Computed values

* LiGdOS [No. 129]: DFT (PBE) enthalpy of formation -2.4 eV per atom